Q: What does DFT-HSE06 give for Cd4Cu2S5O in C2/m, monoclinic?
A: The density of states within about 0.4 eV of the Fermi level is 0.118 states/eV per atom.

Q: What does DFT-HSE06 give for Fe2Pt5Zn in I4/mmm, tetragonal (alternating spin-up and spin-down (110) planes)?
A: The density of states within about 0.4 eV of the Fermi level is 0.430 states/eV per atom and the largest spin moment on one atom is 3.713 μB.

Task: estimate the SG4 result for Al3Se2S in C2/m, monoclinic (chemically ordered, Immm).
Answer: density of states within about 0.4 eV of the Fermi level 0.404 states/eV per atom

Task: estimate the DFT-HSE06 result for HfZrV6Ge4 in Amm2, orthorhombic (remark: doubtful: the average over energy may be far from the value at the Fermi level itself, and can even change the other way).
Answer: density of states within about 0.4 eV of the Fermi level 0.298 states/eV per atom

Q: What does DFT (LDA) give for W2Ta2S5Te3 in P3m1?
A: The density of states within about 0.4 eV of the Fermi level is 0.470 states/eV per atom.

Q: What does DFT-r2SCAN give for Ag4S3 in I4_1/amd, tetragonal?
A: The density of states within about 0.4 eV of the Fermi level is 0.389 states/eV per atom.

Task: estimate the DFT-PBEsol result for V4MnMo3 in Im-3m.
Answer: density of states within about 0.4 eV of the Fermi level 0.694 states/eV per atom

Task: estimate the rev-vdW-DF2 result for YCuP2Te6 in P-31c, trigonal (keeping the YCuP2Se6 lattice).
Answer: density of states within about 0.4 eV of the Fermi level 0.430 states/eV per atom

Task: estimate the DFT-r2SCAN result for Al6N3P2As in Pmm2, orthorhombic.
Answer: density of states within about 0.4 eV of the Fermi level 0.135 states/eV per atom

Q: What does vdW-DF give for AgAu5In4Sb4 in P-1, triclinic (ε_biax = +0.5% in the (100) plane)?
A: The density of states within about 0.4 eV of the Fermi level is 0.381 states/eV per atom.

Q: What does r2SCAN+D3(BJ)-ATM give for C10H8Cl2AgI2N2 in P-1, triclinic (ε_biax = -3.6% in the (001) plane)?
A: The density of states within about 0.4 eV of the Fermi level is 0.110 states/eV per atom, the energy relative to the unstrained cell is 3.067 meV/atom and the mean in-plane stress, positive in tension is -1.115 GPa.

Task: estimate the SOGGA result for WNb3S7Te in Pm, monoclinic (pressurized to 4.5 GPa).
Answer: density of states within about 0.4 eV of the Fermi level 0.608 states/eV per atom

Q: What does DFT (LDA) give for Ni2TeSe3 in Pm, monoclinic?
A: The density of states within about 0.4 eV of the Fermi level is 0.508 states/eV per atom.

Task: estimate the OFR2 result for AgCu2MnSe4 in Ama2, orthorhombic.
Answer: density of states within about 0.4 eV of the Fermi level 0.707 states/eV per atom, spin polarisation near the Fermi level 25.11 % and largest spin moment on one atom 3.513 μB

Q: What does DFT-r2SCAN give for TaW3Se8 in P-6m2, hexagonal?
A: The density of states within about 0.4 eV of the Fermi level is 0.201 states/eV per atom.

Q: What does DFT (LDA) give for WHfS2Te2 in P-3m1, trigonal?
A: The density of states within about 0.4 eV of the Fermi level is 0.464 states/eV per atom.

Q: What does vdW-DF-C09 give for VSe2 in P-3m1, trigonal (alternating spin-up and spin-down (10-10) planes)?
A: The density of states within about 0.4 eV of the Fermi level is 0.689 states/eV per atom and the largest spin moment on one atom is 0.001 μB.

Q: What does DFT (LDA) give for Ti4CoCu8Al3 in P4/mmm, tetragonal?
A: The density of states within about 0.4 eV of the Fermi level is 0.883 states/eV per atom, the spin polarisation near the Fermi level is -12.03 % and the largest spin moment on one atom is 1.179 μB.

Task: estimate the DFT (LDA) result for Pb2NbIrO6 in P4/mmm (P4/mmm order with 33% unlike pairs).
Answer: density of states within about 0.4 eV of the Fermi level 0.275 states/eV per atom

Q: What does HISS give for Sb2CrO2S3 in I4/mmm, tetragonal (alternating spin-up and spin-down (001) planes)?
A: The density of states within about 0.4 eV of the Fermi level is 0.198 states/eV per atom and the largest spin moment on one atom is 2.875 μB.

Task: estimate the DFT-PBEsol result for HfTiAsSb in P3m1 (P3m1 order with 38% unlike pairs).
Answer: density of states within about 0.4 eV of the Fermi level 0.468 states/eV per atom and energy relative to the P63mc order -117.5 meV/atom

Task: estimate the DFT-r2SCAN result for NbMoSiC3 in P3m1, trigonal.
Answer: density of states within about 0.4 eV of the Fermi level 0.340 states/eV per atom

Task: estimate the DFT-PBEsol result for SrPdFeP2 in F222, orthorhombic.
Answer: density of states within about 0.4 eV of the Fermi level 0.562 states/eV per atom and largest spin moment on one atom 1.856 μB

Q: What does DFT-r2SCAN give for TaNbMn in Imma (spins alternating (100) planes)?
A: The density of states within about 0.4 eV of the Fermi level is 0.923 states/eV per atom and the largest spin moment on one atom is 1.705 μB.

Q: What does DFT-PBEsol give for Sr2CaLaNi8 in R3m (at 4 GPa)?
A: The density of states within about 0.4 eV of the Fermi level is 0.711 states/eV per atom.

Q: What does DFT-r2SCAN give for CeY3Rh4P4 in C2, monoclinic (remark: doubtful: the average over energy may be far from the value at the Fermi level itself, and can even change the other way)?
A: The density of states within about 0.4 eV of the Fermi level is 0.849 states/eV per atom.

Task: estimate the WC result for La4AgZn2Al in C2/m, monoclinic (chemically ordered, C2/m).
Answer: density of states within about 0.4 eV of the Fermi level 0.901 states/eV per atom

Q: What does DFT-PBEsol give for Ni9AlSn2 in P4/mmm, tetragonal?
A: The density of states within about 0.4 eV of the Fermi level is 0.966 states/eV per atom.

Q: What does DFT-r2SCAN give for Y3GaSe2 in C2/c, monoclinic?
A: The density of states within about 0.4 eV of the Fermi level is 0.301 states/eV per atom and the energy relative to the Immm order is 7.203 meV/atom.

Task: estimate the DFT-PBEsol result for Fe8Pt6CoPd in P-1, triclinic (pressurized to 15 GPa).
Answer: density of states within about 0.4 eV of the Fermi level 0.917 states/eV per atom, spin polarisation near the Fermi level -9.57 % and largest spin moment on one atom 2.772 μB

Task: estimate the HSE12+SOC result for Hf3Zr6Ti3Fe2Se4 in P31m, trigonal.
Answer: density of states within about 0.4 eV of the Fermi level 0.416 states/eV per atom

Q: What does HSEsol+SOC give for La4FeCuCo2Ge8 in Cm, monoclinic?
A: The density of states within about 0.4 eV of the Fermi level is 0.318 states/eV per atom.